{"formula": "Sr-Ca-La compound SrCa₆La", "sg": "#12", "xc": "r2SCAN", "largest spin moment within a sphere [μB]": 0.99}
{"formula": "SrAl₃CmO₇", "sg": "#35", "xc": "r2SCAN", "largest spin moment within a sphere [μB]": 6.41, "mean spin splitting in the top 1 eV of filled states [eV]": 0.006, "mean spin splitting in the bottom 1 eV of empty states [eV]": 0.003, "best other order less best altermagnet [meV per magnetic atom]": -0.1}
{"formula": "LiSr3RuO6", "sg": "R-3c", "xc": "r2SCAN", "largest spin moment within a sphere [μB]": 1.57, "mean spin splitting in the top 1 eV of filled states [eV]": 0.009, "mean spin splitting in the bottom 1 eV of empty states [eV]": 0.006, "best other order less best altermagnet [meV per magnetic atom]": 8.1}
{"formula": "Ba-Sr-In compound Ba₂Sr₆In", "sg": "#6", "xc": "r2SCAN", "largest spin moment within a sphere [μB]": 0.11}
{"formula": "NbWMn4", "sg": "P-3m1", "xc": "r2SCAN", "largest spin moment within a sphere [μB]": 2.86}
{"formula": "K2Cu3As4O12", "sg": "C2/m", "xc": "r²SCAN+U", "largest spin moment within a sphere [μB]": 0.72}
{"formula": "calcium iron silicide Ca₃Fe₄Si₄", "sg": "#217", "xc": "r2SCAN", "largest spin moment within a sphere [μB]": 2.46, "best other order less best altermagnet [meV per magnetic atom]": -46}
{"formula": "NpO₂I", "sg": "#11", "xc": "r²SCAN+rVV10", "largest spin moment within a sphere [μB]": 1.78}
{"formula": "Gd₂O₂(CN₂)", "sg": "#164", "xc": "r2SCAN", "largest spin moment within a sphere [μB]": 6.85}
{"formula": "MnIn₂SeS₃", "sg": "#1", "xc": "r²SCAN+rVV10", "largest spin moment within a sphere [μB]": 4.18}
{"formula": "V-Au-Sn compound V₆AuSn", "sg": "#38", "xc": "r2SCAN", "largest spin moment within a sphere [μB]": 1.51}
{"formula": "Sc4Co2Ru", "sg": "R-3m", "xc": "r2SCAN", "largest spin moment within a sphere [μB]": 0.69}